Calculated properties

When ordered MgGeAs1.5P0.5 (C2) is calculated with derived from HSE06, and from the study of doping limits (r2SCAN+rVV10, against HSE06's band edges), the separation of the n-type and p-type Fermi-level pinning energies is 1.33 eV.
When ordered CuIn0.5Ga0.5S2 (I-42m) is calculated with r2SCAN, the magnetic moment per atom is 0.00 μB/atom.
We ran r2SCAN on neutral V_{O} in Na2Ti3O7-type lithium trititanate and found that its change in total cell magnetization due to one vacancy is 0.00 μB.
When Dy2Zr2N3 (C2/m) is calculated with r2SCAN, the ΔH_f is -1.70 eV per atom.
When Ti2Zn2Al (P4/m) is calculated with r2SCAN, the bulk modulus K is 111 GPa.
We ran r2SCAN+U on Sr2CdWO6 (P21/c) and found that its volume per atom is 13.7 Å³/atom.
We ran r2SCAN on KBe4P3 (P4/mmm) and found that its ΔH_f is -0.47 eV per atom.
When Sc2W3Al2Si2 (Pnma) is calculated with r2SCAN, the ΔH_f is -0.41 eV per atom.
We ran r2SCAN on Na3PtIn3O8 (C2/m) and found that its crystal density is 6.33 g/cc, its decomposition energy ΔE_d (compound minus competing phases) is 68 meV per atom and its cohesion energy is 4.18 eV per atom.
In experiments on WSe2 (P63/mmc), the formation enthalpy is -185.5 kJ/mol (powder, 298.15 K, fluorine combustion calorimetry). We ran r2SCAN+rVV10 on 2H-tungsten diselenide (P63/mmc) and found that its ΔH_f is -0.61 eV per atom.
We ran r2SCAN on CdGa2SiN4(103) surface (I-42m) and found that its surface energy σ is 2.30 J/m2.
When Zr3Ga3Al (Cmcm) is calculated with r2SCAN, the ΔH_f is -0.61 eV per atom.
We ran r2SCAN+rVV10, with faces that a learned potential relaxed and DFT didn't on InSiS3 (P-31m) and found that its formation energy of a 5 nm nanoparticle from MLIP-relaxed slabs (no DFT relaxation) is -0.669 eV per atom.
We ran r2SCAN+rVV10 on Ca2AgSbO6(120) surface (P21/m) and found that its surface energy σ is 1.45 J/m2.
When TbTiP (P4/nmm) is calculated with a learned potential, on slabs that it relaxed and DFT didn't, the area-weighted surface energy of the Wulff shape (MLIP-relaxed slabs, no DFT relaxation) is 1.62 J/m2, the surface area share of the dominant form in the equilibrium morphology (slabs relaxed by ML potential, not DFT) is 30 %, the flatness of the Wulff construction from slabs optimized with a machine-learned interatomic potential and not with DFT is 1.47, the equilibrium crystal shape (ECS) elongation from MLFF-relaxed slabs without DFT relaxation is 1 and the equilibrium morphology sphericity (slabs optimised by ML potential, not by DFT) is 0.93.
When LaMnSi(001) surface (P4/nmm) is calculated with RPBE, the energy of nitrogen adsorption with the revised Perdew–Burke–Ernzerhof (RPBE) functional is -0.85 eV.